Crystal; Space group; System; Theory; Remark; Result
amorphous In-Ga-Zn-O (In:Ga:Zn = 4:1:1); -; Zn atom (bonded to 5 O at 2.01 to 2.18 Å), pristine structure from quench run 2; HSE06 on r²SCAN geometries; "such values missed their lab check; a learned potential made the glass"; quadrupole coupling C_Q of ⁶⁷Zn 26.7 MHz
zincblende InP; -; substitutional calcium impurity at the indium site, [defect] = 1×10²⁰ cm⁻³, q = -1, ignoring scattering from mobile carriers; HSE06 (partly with r²SCAN force constants) + T-matrix and Boltzmann transport; "the same calculation in r2SCAN missed its lab check on dopants that give free carriers; the defect's scattering is probably a little low"; "mean phonon-defect scattering rate (0.5 THz) 0.13 ns⁻¹; mean phonon-defect scattering rate (1 THz) 3.1 ns⁻¹; mean phonon-defect scattering rate (1.5 THz) 38 ns⁻¹; mean phonon-defect scattering rate (2 THz) 53 ns⁻¹; mean phonon-defect scattering rate (3 THz) 26 ns⁻¹"
calcium-doped HfO2, monoclinic P21/c polymorph, 6.25% cation-site substitution, 3.12% of O sites vacant as compensation; -; εxx = εyy = +2% referred to the polar phase's (001) plane, this phase's own lowest-energy orientation, one SQS realization, Hf30Ca2O62; DFT (r2SCAN); not checked against measurements; computed band gap (counting any defect levels) 4.06 eV
C; Fd-3m; Zn on C's site, charge +1, 3 unpaired electrons, no free-carrier scattering, 1e20 defects/cm³, 300 K, relaxation-time approximation; HSE06 (partly with r²SCAN force constants) + T-matrix and Boltzmann transport; "the same calculation in r2SCAN missed its lab check on dopants that give free carriers; leaves out scattering by the defect's spin or reorientation; from a small supercell, whose images affect the defect strongly"; "phonon frequency (below which 50% of the heat is carried) 10 THz; phonon mean free path (below which 50% of the heat is carried) 250 nm"
gaseous N,N'-dimethyl-2,4-pentanediimine (enamine) (Hnacnac); -; "C atom (bonded to 3 H and C; C-C 1.51 Å), in the isolated-molecule limit"; HSE06 ΔSCF on r²SCAN+rVV10 geometries; -; "core-level C 1s binding energy (from the vacuum level, calibrated to one measured line) 290.30 eV; core-level C 1s binding-energy shift (relative to C bonded to 4 H in gaseous CH4) -0.54 eV"
amorphous InGaZnO4 quenched at 270 K/ps; -; "Zn atom (bonded to 5 O; to 4 O without the defect; 3.70 Å from the defect) at an O vacancy (charge +2; the missing O was bonded to 1 In and 2 Ga; nearest metals Ga at 1.6 Å, Ga at 2.1 Å, In at 2.3 Å, In at 3.3 Å and Zn at 3.6 Å)"; DFT (r2SCAN); "such values missed their lab check; a learned potential made the glass; includes a lasting rearrangement of the glass"; "quadrupole coupling C_Q of ⁶⁷Zn 26.0 MHz; field-gradient asymmetry η 0.50"
Ru(CH2CHCHCH2)(CO)3* fragmentation step giving Ru(CO)3* + CH2CHCHCH2* on an Ru(0001) slab; -; -; rev-vdW-DF2; this method puts whole depositions too far uphill; reaction energy (each species adsorbed separately) -0.12 eV
short-circuited thin-film capacitor of (001)-oriented P4mm BaTiO3 contacted by the SrO planes of two SrRuO3(001) electrodes; -; 17 cation planes thick, ending in TiO2, cubic perovskite SrRuO3 strained to fit the film, abrupt single-domain model, with Hf in place of all the outermost cations at its top interface; PBEsol on r²SCAN+rVV10 geometries; not checked against measurements; energy difference between the polarities (polarized up minus down) 0.03 J/m²